Computed values

niobium(IV) oxide in No. 14
functional: DFT (r2SCAN)
remark: without LO-TO splitting
maximum zone-center phonon frequency (no LO-TO splitting): 742 cm-1

BaMg$_2$P$_2$ in No. 164
functional: HSE06 + SOC
S (undoped, 900 K): -304 μV K⁻¹

hafnium triselenide in No. 11
functional: HSE06 + SOC
intrinsic thermopower at 600 K with a scattering rate proportional to the density of states: -119 μV K⁻¹
intrinsic thermopower at 900 K with a scattering rate proportional to the density of states: -174 μV K⁻¹

BaSc2Te4 in Pnma
functional: r2SCAN and r2SCAN+rVV10
ε(0): 18.0

Dy(OH)$_2$Cl in No. 11
functional: r2SCAN+rVV10
heat capacity per unit mass at constant volume and 298 K: 0.429 J/(g K)

Cu$_3$MoS$_4$ in No. 215
functional: DFT (r2SCAN)
avg. on-site spring constant k of Cu: 70 N/m
avg. on-site spring constant k of Mo: 347 N/m
avg. on-site spring constant k of S: 144 N/m

rubidium tetraperoxotantalate in No. 121
functional: DFT (r2SCAN)
F$_{vib}$ including zero-point energy at 50 K: 56 meV/atom
F$_{vib}$ including zero-point energy at 100 K: 52 meV/atom
F$_{vib}$ including zero-point energy at 200 K: 35 meV/atom
F$_{vib}$ including zero-point energy at 298 K: 10 meV/atom
F$_{vib}$ including zero-point energy at 600 K: -105 meV/atom
F$_{vib}$ including zero-point energy at 1000 K: -313 meV/atom

CaV$_2$O$_5$ in No. 63
functional: r2SCAN+U and HSE06
strongest infrared line wavenumber: 518 cm-1
integrated molar absorption coefficient of the strongest IR band: 1777 km/mol
sum of infrared (IR) band intensities: 5971 km/mol
highest infrared-active longitudinal optical mode frequency: 1077 cm-1

Ba$_7$Ti$_2$Ta$_4$O$_{21}$ in No. 166
functional: DFT (r2SCAN)
r.m.s. amplitude of thermal vibration of O along the c-axis at T = 298 K: 0.085 angstrom
O RMS displacement ⊥ c at 298 K: 0.087 angstrom

TbTaO4 in P2/c
functional: DFT (r2SCAN)
Tb phonon band center: 142 cm-1
Ta phonon band center: 187 cm-1
O phonon band center: 460 cm-1

titanite-type CaGe$_2$O$_5$ in No. 15
functional: DFT (r2SCAN)
avg. on-site spring constant k of Ca: 133 N/m
avg. on-site spring constant k of Ge: 504 N/m
avg. on-site spring constant k of O: 266 N/m

ZrOSe in No. 198
functional: DFT (r2SCAN)
powder d$_{eff}$: 31.4 pm/V
largest second-harmonic generation d coefficient for all-parallel polarisations: 42.9 pm/V
refraction index: 2.865
Miller coefficient: 0.084 pm/V